Si(GeH3)2(OH)-SiH3/H2O etch reaction (SiGe cluster model, Si-Si bond breaking, aqueous), 3 further explicit waters, in pure water, direct path with no adduct by ωB97M-V/SMD//B3LYP-D4 (remark: this method missed its lab check) → overall free-energy barrier ΔG‡ (25 °C, largest climb from the reactants or any earlier minimum) 104.8 kJ/mol, log10 of the Eyring rate constant per bond (s⁻¹) in pure water at 25 °C -5.6
pair of neutral Na and Nb atoms in vacuum, lowest electronic state found, spin-unrestricted by scalar-relativistic CCSD(T) (remark: unlike r2SCAN's) → Nα − Nβ at R = 1.1 Å 0.00
electron-impact ion-pair formation from gas-phase InCl3(OH2) giving InCl2(OH2)⁺ and Cl⁻ by ωB97M-V//ωB97X-D3(BJ) (remark: not checked against measurements) → Eth (thermochemical, 0 K) 7.52 eV
a-InGaZnO4 (cooling rate 270 K/ps), O atom (bonded to 2 In and 2 Ga; 2.70 Å from the defect) at interstitial H (charge -1; as a hydroxyl; nearest metals Ga at 2.5 Å, Zn at 2.6 Å, Zn at 2.7 Å, In at 2.7 Å and Zn at 2.8 Å) by DFT (r2SCAN) (remark: not checked against measurements; a learned potential made the glass; it may ionize in a larger cell; metals trap two of the electrons, and in HSE06 such forms are almost never as stable as charge +1; includes a lasting rearrangement of the glass; without the cell's charged background, about 0.2 eV higher per unit of positive charge; with the core hole its sign may differ) → initial-state oxygen 1s core-electron binding energy minus its mean value in the film without defects -0.06 eV, initial-state contribution to the O 1s binding energy shift, referenced to the same atom with no defect present 0.01 eV
amorphous ternary oxide containing indium and zinc in a mole ratio of 1 to 2, O atom (bonded to 1 In and 3 Zn; 2.94 Å from the defect) at an O vacancy holding one H (charge +1; as H on metal; the missing O was bonded to 3 In and 1 Zn; nearest metals Zn at 2.1 Å, In at 2.1 Å, In at 2.6 Å, In at 3.1 Å and In at 3.2 Å) by DFT (r2SCAN) (remark: not checked against measurements; a learned potential made the glass; without the cell's charged background, about 0.2 eV higher per unit of positive charge; with the core hole its sign may differ) → initial-state oxygen 1s core-electron binding energy minus its mean value in the film without defects -0.03 eV, initial-state contribution to the O 1s binding energy shift, referenced to the same atom with no defect present 0.05 eV
H-terminated Si0.5Ge0.5(001)-(2×1) apart from the reaction site, reaction SiH2Cl2(g) → SiH2Cl* + Cl* (dissociative adsorption) at the two atoms of one dimer (bare Si and bare Si), 2.46 nm² cell by HSE06-D3(BJ)//r2SCAN+rVV10 (remark: not checked against measurements; one random arrangement of the alloy) → E_ads of the unreacted molecule (negative = bound) -0.56 eV, overall reaction energy, from the separated reactants to the product -2.53 eV
ScF3(100) surface at its five-coordinated site, reaction Sc* + pyridine(g) → Sc(py)* (py = pyridine) at a top Sc atom (originally bonded to 5 F), 1.62 nm² cell by RPBE//r2SCAN+rVV10 (remark: not checked against measurements) → reaction energy of ligand uptake -0.93 eV
silicon [Fd-3m], S on Si's site at the intrinsic stacking fault on (111), charge 0 by HSE06 on r2SCAN geometries (VASP) (remark: not checked against measurements) → segregation energy at the site closest to the fault plane (negative = bound) -0.186 eV
bare W(110) surface, HfCl4 adsorbed on a full inhibitor layer of trichloro(propyl)silane (bound by Si(nPr)Cl3 → SiC3H7* + 3 Cl*; 1.3 per nm²), less one molecule per cell,, 1.48 nm² cell by rev-vdW-DF2//r2SCAN+rVV10 (remark: not checked against measurements) → adsorption energy for molecular (undissociated) adsorption, negative if favorable -2.73 eV
wurtzite AlN with Gd on 8.33% of the cation sites, (0001) film at -2% biaxial strain, one quasi-random Al44Gd4N48 cell by DFT (r2SCAN) (remark: the same calculation in r2SCAN+rVV10 missed its lab check) → thickness coupling coefficient kt² 4.0 %
CCl + O channel of gas-phase ClCO dissociation by B2GP-PLYP-D3(BJ)//ωB97X-D3(BJ) (remark: not checked against measurements) → bond dissociation energy (BDE) at 0 K 7.22 eV
bare Ru(0001) surface, band of the symmetric Ru-F stretch of F bonded to three Ru (one mode per cell) at the reacting site before the step F* + H* → HF (earlier: HF dissociates at a bond to H), 1.0 nm² cell by rev-vdW-DF2 (remark: such values missed their lab check in r2SCAN+rVV10) → harmonic vibrational wavenumber ν̃ 367 cm⁻¹
decomposition of surface-bound CO2 to surface-bound CO and oxygen adatom on Ir(211) by rev-vdW-DF2 (remark: this method missed its lab check) → Ea from the adsorbed reactant 0.40 eV, ETS relative to the gas-phase reactant -0.23 eV
the gas-phase dissociative electron attachment e⁻ + IrMe → Ir + CH3⁻ by r2SCAN-D4//ωB97X-D3(BJ) (remark: not checked against measurements) → Eth (thermochemical, 0 K) 3.01 eV
NH2/NH-terminated amorphous Si3N4 (4.3 NH2/nm², 4.3 NH/nm²), reaction N-H* + WCl5 → N-WCl4* + HCl, 1.16 nm² cell, gas at 10 Pa by transition-state theory on r2SCAN+rVV10 (remark: this method missed its lab check on sticking probabilities; includes a surface proton's move; its edge-sharing tetrahedra may be unusually reactive; one patch of a glass that a learned potential made; other bonds change too; the slab has a lower form) → log₁₀ of the net reaction rate per surface site (s⁻¹) at 150 °C, side reactions ignored 3.4, log₁₀ of the net reaction rate per surface site (s⁻¹) at 250 °C, side reactions ignored 4.1, log₁₀ of the net reaction rate per surface site (s⁻¹) at 350 °C, side reactions ignored 4.0, log₁₀ of the net reaction rate per surface site (s⁻¹) at 450 °C, side reactions ignored 4.0
gas-phase dissociation GaCpMe → GaMe + Cp by B2GP-PLYP-D3(BJ)//ωB97X-D3(BJ) (remark: not checked against measurements) → bond dissociation energy (BDE) at 0 K 1.33 eV
platinum dialuminide [Fm-3m], Cl trapped at a vacancy of Al, Cl next to 4 Pt and 6 Al by DFT (r2SCAN) → closest Cl-Pt contact 2.66 angstrom, closest Cl-Al contact 3.04 angstrom, off-center displacement of Cl from the vacancy at the nearest ideal Al site 0.00 angstrom
gaseous HfClBr2⁺, cation of: dibromochlorohafnium by ωB97M-V//ωB97X-D3(BJ) → spin multiplicity of the lowest electronic state 1
Nd in place of Al at the 180° domain wall on (11-20) in wurtzite AlN, the armchair inversion boundary, charge 0, one defect per 107 Å² of wall by r2SCAN+rVV10 → distance from Nd to its nearest bonded neighbour at the lowest-energy domain-wall site 2.23 angstrom, net Bader charge of Nd at its preferred position at the wall 1.84 e, shortest bond distance around Nd in the more stable domain 2.23 angstrom, Bader partial charge of the neodymium atom in its preferred domain 1.84 e
CF2 on pristine rutile-type SnO2(110), coverage 0.78 per nm², intact by r2SCAN+rVV10 (remark: electrons probably enter the slab's conduction band, so it's sensitive to the cell and method; a lower structure may have been missed; a bond of the surface opens) → adsorbate charge state from Bader charge analysis (net charge, electron gain negative) 1.06 e, adsorption-induced vacuum level shift -0.30 eV
amorphous In-Ga-Zn oxide (In:Ga:Zn = 1:1:4), O atom (bonded to 1 In, 1 Ga and 2 Zn; 3.19 Å from the defect) at an O vacancy (charge 0; the missing O was bonded to 1 In and 3 Zn; nearest metals Zn at 1.5 Å, Zn at 1.7 Å, Zn at 1.8 Å, In at 2.3 Å and Zn at 3.3 Å) by HSE06 on r2SCAN geometries (remark: such values missed their lab check; a learned potential made the glass) → ¹⁷O quadrupolar coupling constant C_Q 4.42 MHz
an isolated pair of neutral Ne and As atoms, lowest electronic state found, relative to the separate atoms by scalar-relativistic ωB97M-V (remark: not checked against measurements) → interaction potential at an internuclear distance of 1.6 Å 4.785 eV, interaction potential at an internuclear distance of 1.8 Å 2.913 eV, interaction potential at an internuclear distance of 2 Å 1.829 eV, interaction potential at an internuclear distance of 2.2 Å 0.978 eV, interaction potential at an internuclear distance of 2.4 Å 0.512 eV, interaction potential at an internuclear distance of 2.6 Å 0.262 eV
wurtzite aluminum nitride, P atom occupying a N lattice site, charge +1, spin 1/2, about C3v symmetry, nucleus: Al with 4 N at 1.88 to 1.90 Å, 3.63 Å from the atom with the most spin, mean of 6 alike by PBEsol on HSE06 geometries (remark: the isotropic part lacks core polarization) → isotropic component of the aluminum-27 hyperfine interaction -1.89 MHz, axial hyperfine coupling constant b of ²⁷Al with A∥ = a + 2b 0.27 MHz
Si:Sb (Fd-3m, 3.12 at.% substitutional, N_Sb = 1.5×10²¹ cm⁻³), periodic array of neutral dopants, at the undoped r2SCAN lattice, no spin-orbit coupling by HSE06 on r2SCAN geometries (remark: not checked against measurements) → EF − EC (rigid-band approximation, undoped host at the same electron concentration) 0.358 eV, Fermi-level density of states N(EF) for the same number of electrons in rigid host bands 7.6e+21 per eV per cm³
bare Co(0001) surface, HfCl4 adsorbed on a full inhibitor layer of bis(dimethylamino)dimethylsilane (bound by SiMe2(NMe2)2 → SiC6H17N2* + ½ H2; 0.7 per nm²), 1.47 nm² cell by transition-state theory on optB88-vdW//r2SCAN+rVV10 (remark: not checked against measurements; with estimated vibrations) → Ea(molecular desorption, 250 °C) in the Arrhenius rate law 2.04 eV, log10 k_des (k_des in s⁻¹) for desorption of the intact molecule at 150 °C -6.8, log10 k_des (k_des in s⁻¹) for desorption of the intact molecule at 250 °C -2.1, log10 k_des (k_des in s⁻¹) for desorption of the intact molecule at 350 °C 1.0
La7Ni16 [I-42m], r2SCAN structure by PBEsol + Boltzmann transport with a constant mean free path (remark: not checked against measurements) → relative resistivity change in a transverse magnetic field (orbital effect, averaged over three axes, B times mean free path of 100 T nm) 4.3 %, relative resistivity change in a transverse magnetic field (orbital effect, averaged over three axes, B times mean free path of 1000 T nm) 100 %, longitudinal Lorentz-force magnetoresistance Δρ/ρ0 (three-axis mean, B × mean free path = 100 T nm) 2.1 %, longitudinal Lorentz-force magnetoresistance Δρ/ρ0 (three-axis mean, B × mean free path = 1000 T nm) 35 %
SiCl2I2 adsorbed on C49 TiSi2(021) with Si termination (a < c < b setting) by rev-vdW-DF2 (remark: this method missed its lab check on binding energies) → adsorption free energy in the harmonic approximation at 200 °C and 10 Pa 0.68 eV, adsorption free energy in the harmonic approximation at 300 °C and 10 Pa 0.93 eV, adsorption free energy in the harmonic approximation at 400 °C and 10 Pa 1.18 eV
methylated a-SiO2 (SiOCH model) with 2.8 Si-CH3 and 1.4 OH per nm², reaction O-H* + Ru(tmm)(CO)3 → O-Ru(CO)3(tmm·H)* (Ru(tmm)(CO)3 = tricarbonyl(trimethylenemethane)ruthenium) at a full inhibitor layer of butanoic acid (bound by nPrCOOH + OH* → C4H7O2* + H2O; 0.7 per nm²), 1.45 nm² cell, gas at 10 Pa by transition-state theory on r2SCAN+rVV10 (remark: not checked against measurements; one patch of a glass that a learned potential made; the slab may have a lower form; with estimated vibrations) → log10(ν / s⁻¹) of the reaction out of the adsorbed state at 250 °C 13.1, lg(k/s⁻¹) for the reaction starting from the adsorbed state, 250 °C -11.7
polar orthorhombic HfO2 whose cation sites are 6.25% Al and 6.25% Y, with 3.12% of the O sites vacant to compensate, stress-free, one quasi-random Hf28Al2Y2O62 cell by r2SCAN+rVV10 (remark: the polar phase is strongly distorted) → average Born effective charge of Al 3.32 e, average Born effective charge of Hf 5.13 e, average Born effective charge of Y 3.93 e, average Born effective charge of O -2.55 e
gas-phase dissociative ionization e⁻ + Mo(MeCp) → Mo⁺ + MeCp + 2 e⁻ by B2GP-PLYP-D3(BJ)//ωB97X-D3(BJ) (remark: not checked against measurements) → Eth (thermochemical, 0 K) 9.34 eV
amorphous WO3 with 4.1 OH per nm² (a model of tungsten's native oxide), reaction O-H* + HfCp(NMe2)3 → O-Hf(C5H5)(NMe2)2* + HNMe2 (HfCp(NMe2)3 = (cyclopentadienyl)tris(dimethylamido)hafnium), 1.46 nm² cell by optB88-vdW//r2SCAN+rVV10 (remark: not checked against measurements; one patch of a glass that a learned potential made) → reaction energy from the separated reactants to the adsorbed products -2.49 eV, ΔEr for non-interacting reactants going to non-interacting products -1.57 eV, energy cost of desorbing the volatile by-product 0.92 eV
gaseous In(iPr-fmd)2, name: bis(N,N'-diisopropylformamidinato)indium by ωB97M-V without VV10//ωB97X-D3(BJ) → dipole moment 1.33 D